Task: estimate the NEVPT2 result for FrGaF4 (space group P-62m, hexagonal).
Answer: vertical excitation energy to the ⁴T2 state of Cr(III) 1.89 eV and energy of the ⁴T1(F) ligand-field band of trivalent chromium 2.93 eV

Q: What does NEVPT2 give for orthorhombic perovskite lanthanum indium oxide?
A: The vertical excitation energy to the ⁴T2 state of Cr(III) is 1.98 eV and the energy of the ⁴T1(F) ligand-field band of trivalent chromium is 2.99 eV.

Task: estimate the NEVPT2 result for jadeite (NaAlSi2O6) (space group C2/c).
Answer: vertical excitation energy to the ⁴T2 state of Cr(III) 2.04 eV and energy of the ⁴T1(F) ligand-field band of trivalent chromium 3.04 eV

Q: What does NEVPT2 give for ScAlTeO6 (space group P312)?
A: The vertical excitation energy to the ⁴T2 state of Cr(III) is 1.53 eV and the energy of the ⁴T1(F) ligand-field band of trivalent chromium is 2.43 eV.

Task: estimate the NEVPT2 result for InAlTeO6 (space group P312, trigonal).
Answer: vertical excitation energy to the ⁴T2 state of Cr(III) 1.47 eV and energy of the ⁴T1(F) ligand-field band of trivalent chromium 2.35 eV

Task: estimate the NEVPT2 result for Li5ScO4 (space group P2/m).
Answer: vertical excitation energy to the ⁴T2 state of Cr(III) 1.97 eV and energy of the ⁴T1(F) ligand-field band of trivalent chromium 3.02 eV

Q: What does NEVPT2 give for Na3ScBr6 (space group P-31c, trigonal) (ion: Cr3+, site: Sc)?
A: The vertical excitation energy to the ⁴T2 state of Cr(III) is 1.78 eV and the energy of the ⁴T1(F) ligand-field band of trivalent chromium is 2.71 eV.

Task: estimate the NEVPT2 result for Ra2ScGaO5 (space group P-6m2, hexagonal).
Answer: vertical excitation energy to the ⁴T2 state of Cr(III) 2.10 eV and energy of the ⁴T1(F) ligand-field band of trivalent chromium 3.12 eV